Calculations on MgSnSb in No. 11 with r²SCAN+rVV10 yield a reflectance at a wavelength of 450 nm of 57 %, a reflectance at a wavelength of 550 nm of 52 %, a reflectance at a wavelength of 633 nm of 47 % and a reflectance at a wavelength of 650 nm of 47 %. Calculations on Ni3Pt in No. 139 with r2SCAN meta-GGA yield a reflectance at a wavelength of 450 nm of 70 %, a reflectance at a wavelength of 550 nm of 69 %, a reflectance at a wavelength of 633 nm of 69 % and a reflectance at a wavelength of 650 nm of 70 %. Calculations on Y3SeO7 in No. 20 with r2SCAN meta-GGA yield a reflectance at a wavelength of 450 nm of 15 %, a reflectance at a wavelength of 550 nm of 15 %, a reflectance at a wavelength of 633 nm of 14 % and a reflectance at a wavelength of 650 nm of 14 %. With r²SCAN+rVV10, we obtain for La2Te in No. 63 a reflectance at a wavelength of 450 nm of 28 %, a reflectance at a wavelength of 550 nm of 55 %, a reflectance at a wavelength of 633 nm of 59 % and a reflectance at a wavelength of 650 nm of 59 %.